DFT results

Mn6RhPt(113) slab (space group P4/mmm) | r²SCAN | vacuum work function: 4.38 eV
Mn6Co5Ge(132) slab (space group Cmmm) | r²SCAN | vacuum work function: 4.36 eV
GdRu2Al10(010) slab (space group Cmcm) | r²SCAN | vacuum work function: 4.60 eV
MoBe(021) slab (space group Cmcm) | r²SCAN | vacuum work function: 4.73 eV